DFT results

Formula, Symmetry, Functional, Result
KBaAsO4, Pnma, r2SCAN meta-GGA, volume per atom 16.9 Å3/atom
Cs2WO4, C2/m, HSE06 hybrid DFT, theoretical energy gap 6.48 eV